{"compound": "Ag2CuNpO6 (silver copper neptunium oxide)", "space_group": "C2/m", "method": "DFT-r2SCAN", "ΔE_f [eV/atom]": -1.4}
{"compound": "LiAg2IBr6", "space_group": "P1", "method": "r2SCAN+rVV10", "shortest Li–Br distance [Å]": 2.55, "shortest Ag–Br distance [Å]": 2.66, "shortest I–Br distance [Å]": 2.68}
{"compound": "Tl5AsSe", "space_group": "P21/m", "method": "r2SCAN+rVV10", "theoretical bandgap [eV]": 0.0}
{"compound": "GaKSiO4", "space_group": "P31c", "method": "DFT-r2SCAN", "shortest Si–O distance [Å]": 1.61, "shortest Ga–O distance [Å]": 1.82, "shortest K–O distance [Å]": 2.92}
{"compound": "Ti2MnSe2S2", "space_group": "C2/m", "method": "DFT-r2SCAN", "elastic shear modulus [GPa]": 41.0, "Young modulus [GPa]": 101, "negative ratio of transverse to axial strain": 0.23, "calculated density [g cm⁻³]": 4.56, "bulk modulus B [GPa]": 62.8, "universal anisotropic index": 0.20}
{"compound": "K2AgAcF8 (potassium silver actinium fluoride)", "space_group": "P-1", "method": "DFT-r2SCAN", "theoretical E_g^dir (with SOC) [eV]": 1.50}
{"compound": "Y4Bi3Se (yttrium bismuth selenide)", "space_group": "Cmmm", "method": "r2SCAN+rVV10", "C44 [GPa]": 28.1, "C55 [GPa]": 68.6, "C66 [GPa]": 27.3}
{"compound": "Ba2RhPt", "space_group": "Amm2", "method": "DFT-r2SCAN", "average volume of barium atoms by Bader partitioning [Å³]": 29.9, "average volume of rhodium atoms by Bader partitioning [Å³]": 30.8, "average volume of platinum atoms by Bader partitioning [Å³]": 33.4}
{"compound": "intermetallic Sc4Rh5Al", "space_group": "P4/mmm", "method": "DFT-r2SCAN", "average volume of scandium atoms by Bader partitioning [Å³]": 9.9, "average volume of rhodium atoms by Bader partitioning [Å³]": 22.4, "average volume of aluminum atoms by Bader partitioning [Å³]": 6.8}
{"compound": "CsTl2ScF6 (cesium thallium scandium fluoride)", "space_group": "P21/c", "method": "DFT-r2SCAN", "average volume of cesium atoms by Bader partitioning [Å³]": 35.6, "average volume of thallium atoms by Bader partitioning [Å³]": 30.9, "average volume of scandium atoms by Bader partitioning [Å³]": 8.1, "average volume of fluorine atoms by Bader partitioning [Å³]": 16.5}
{"compound": "Rb3Hg2F7 (rubidium mercury fluoride)", "space_group": "I4/mmm", "method": "DFT-HSE06", "theoretical bandgap [eV]": 3.0}
{"compound": "TaNb4Cu4Si4 (tantalum niobium copper silicide)", "space_group": "I4/m", "method": "DFT-r2SCAN", "average volume of tantalum atoms by Bader partitioning [Å³]": 16.0, "average volume of niobium atoms by Bader partitioning [Å³]": 14.6, "average volume of copper atoms by Bader partitioning [Å³]": 12.2, "average volume of silicon atoms by Bader partitioning [Å³]": 15.5}
{"compound": "intermetallic Ba2AlSn2", "space_group": "C2/m", "method": "DFT-r2SCAN", "interband part of Im ε(ω) at a photon energy of 3 eV": 11, "interband part of Im ε(ω) at a photon energy of 5 eV": 6.4}
{"compound": "intermetallic ScHf2Zr4Ti", "space_group": "P4/mmm", "method": "DFT-r2SCAN", "3d-projected electron count per Sc site in the occupied bands": 1.7, "barycentre of the filled part of the Sc 3d band referenced to the Fermi energy [eV]": -1.26, "5d-projected electron count per Hf site in the occupied bands": 3.1, "barycentre of the filled part of the Hf 5d band referenced to the Fermi energy [eV]": -1.39, "4d-projected electron count per Zr site in the occupied bands": 3.2, "barycentre of the filled part of the Zr 4d band referenced to the Fermi energy [eV]": -1.39}
{"compound": "La2ScPd3Ge4 (lanthanum scandium palladium germanide)", "space_group": "P-4m2", "method": "DFT-r2SCAN", "interband part of Im ε(ω) at a photon energy of 0.5 eV": 62, "interband part of Im ε(ω) at a photon energy of 0.75 eV": 31, "interband part of Im ε(ω) at a photon energy of 1 eV": 22, "interband part of Im ε(ω) at a photon energy of 1.25 eV": 19, "interband part of Im ε(ω) at a photon energy of 1.5 eV": 22, "interband part of Im ε(ω) at a photon energy of 2 eV": 14}
{"compound": "Pb2RhF7 (lead rhodium fluoride)", "space_group": "P21/c", "method": "r2SCAN shifted to the HSE06 gap", "zero-frequency electronic refractive index": 1.80, "clamped-ion dielectric permittivity ε(∞)": 3.25, "index of refraction at 589 nm": 1.83, "long-wavelength refractive-index anisotropy": 0.017, "double refraction for 589 nm light": 0.018, "Abbe coefficient": 37}
{"compound": "Rb3CuBr5 (rubidium copper bromide)", "space_group": "Ibam", "method": "r2SCAN+rVV10 shifted to the HSE06 gap", "refractive index for 589 nm light polarised parallel to the a-axis": 1.59, "index of refraction for b-polarized light (589 nm)": 1.77, "refractive index at 589 nm for light polarized along c": 1.83}
{"compound": "Ca2Pt4Ga3Sb (calcium platinum gallium antimonide)", "space_group": "P-4m2", "method": "DFT-r2SCAN", "intraband plasma frequency [eV]": 4.37, "Fermi-surface rms average of v_F [×10⁵ m/s]": 5.60, "resistivity–mean free path product (ρλ) [×10⁻¹⁶ Ω m²]": 15.5, "min. plasma freq. [eV]": 2.88, "Drude plasma energy (maximum over directions) [eV]": 4.95, "ρ × λ (best axis) [×10⁻¹⁶ Ω m²]": 12.0}
{"compound": "Ba2TeBr2", "space_group": "P-3m1", "method": "r2SCAN+rVV10 shifted to the HSE06 gap", "threshold energy for direct absorption of 1 per micrometer [eV]": 3.92, "theoretical absorption threshold measured from the band-gap energy [eV]": 0.24, "threshold energy for direct absorption of 10 per micrometer [eV]": 4.09, "α_direct at λ = 589 nm [per μm]": 0.00, "η_max of an ideal 0.5 μm thick solar cell (direct transitions only) [%]": 0.1}
{"compound": "intermetallic La2PtZn3Ga4", "space_group": "P-4m2", "method": "DFT-r2SCAN", "⟨q_Bader⟩(La) [e]": 1.52, "⟨q_Bader⟩(Pt) [e]": -1.32, "⟨q_Bader⟩(Zn) [e]": -0.27, "⟨q_Bader⟩(Ga) [e]": -0.22}
{"compound": "Y4Ni3FeO12", "space_group": "P-1", "method": "r2SCAN+U", "average volume of yttrium atoms by Bader partitioning [Å³]": 11.8, "average volume of nickel atoms by Bader partitioning [Å³]": 7.6, "average volume of iron atoms by Bader partitioning [Å³]": 6.9, "average volume of oxygen atoms by Bader partitioning [Å³]": 11.6}
{"compound": "TiNi2Cu", "space_group": "Pmmn", "method": "DFT-r2SCAN", "remark": "metallic, and in good metals electrons carry most of the heat", "electron thermal conductivity k_e at 300 K (WF law) [W/(m K)]": 52, "bulk-to-shear modulus ratio": 2.71, "longitudinal sound velocity [km/s]": 5.99, "transverse speed of sound [km/s]": 2.98, "Debye sound velocity v_D [km/s]": 3.34, "Debye temperature [K]": 437, "minimal lattice thermal conductivity (k_min) [W/(m K)]": 1.3}
{"compound": "cubic perovskite SrSiO3", "method": "DFT-r2SCAN", "EFG V_zz (Sr) [×10²¹ V/m²]": 0.00, "EFG V_zz (Si) [×10²¹ V/m²]": 0.00, "EFG V_zz (O) [×10²¹ V/m²]": 11.8, "O quadrupolar asymmetry parameter η_Q": 0.00, "abs(C_Q) for O [MHz]": 7.31, "highest ν_NQR(O) [MHz]": 2.19}
{"compound": "C9H20LiN3O2S", "space_group": "P-1", "method": "r2SCAN+rVV10", "2p-projected electron count per C site in the occupied bands": 3.0, "barycentre of the filled part of the C 2p band referenced to the valence band edge E_v [eV]": -5.46, "2p-projected electron count per O site in the occupied bands": 4.9, "barycentre of the filled part of the O 2p band referenced to the valence band edge E_v [eV]": -3.92, "2p-projected electron count per N site in the occupied bands": 3.4, "barycentre of the filled part of the N 2p band referenced to the valence band edge E_v [eV]": -3.83}
{"compound": "PbFeIn2O6 (lead iron indium oxide)", "space_group": "R3", "method": "DFT-HSE06", "theoretical bandgap [eV]": 0.0}
{"compound": "θ-TaN", "space_group": "P-6m2", "method": "DFT-r2SCAN", "ε_1 at 633 nm": 18, "ε″(633 nm)": 9.1}
{"compound": "SrVGe3 (strontium vanadium germanide)", "space_group": "P63/mmc", "method": "DFT-r2SCAN", "3d-projected electron count per V site in the occupied bands": 4.0, "barycentre of the filled part of the V 3d band referenced to the Fermi energy [eV]": -1.71, "4s-projected electron count per Ge site in the occupied bands": 1.5, "barycentre of the filled part of the Ge 4s band referenced to the Fermi energy [eV]": -8.53, "4p-projected electron count per Ge site in the occupied bands": 3.0, "barycentre of the filled part of the Ge 4p band referenced to the Fermi energy [eV]": -2.73}
{"compound": "Tl2PbOsO6 (thallium lead osmium oxide)", "space_group": "R-3", "method": "DFT-HSE06", "theoretical E_g^dir [eV]": 0.86, "theoretical band gap with SOC [eV]": 0.41, "theoretical E_g^dir (with SOC) [eV]": 0.77}
{"compound": "La4C5", "space_group": "Pbam", "method": "DFT-r2SCAN", "free-carrier plasma energy without interband screening [eV]": 2.69, "minimum unscreened plasma energy over polarizations [eV]": 2.21, "lowest volume plasmon energy E_p [eV]": 10.91, "fraction of incident sunlight absorbed by an opaque specimen [%]": 58, "VLT (10 nm film) [%]": 49, "width of the hyperbolic region [eV]": 0.00}
{"compound": "intermetallic GdThPd2", "space_group": "Amm2", "method": "DFT-r2SCAN", "average volume of gadolinium atoms by Bader partitioning [Å³]": 18.6, "average volume of thorium atoms by Bader partitioning [Å³]": 24.0, "average volume of palladium atoms by Bader partitioning [Å³]": 26.1}
{"compound": "K3ScBr6", "space_group": "P21/c", "method": "r2SCAN+rVV10 shifted to the HSE06 gap", "threshold energy for direct absorption of 1 per micrometer [eV]": 4.86, "theoretical absorption threshold measured from the band-gap energy [eV]": 0.04, "threshold energy for direct absorption of 10 per micrometer [eV]": 4.95, "α_direct at λ = 589 nm [per μm]": 0.00, "η_max of an ideal 0.5 μm thick solar cell (direct transitions only) [%]": 0.0}
{"compound": "intermetallic Pd4Ag2Au5", "space_group": "P-1", "method": "DFT-r2SCAN", "ρλ product along the least favorable axis [×10⁻¹⁶ Ω m²]": 15.1}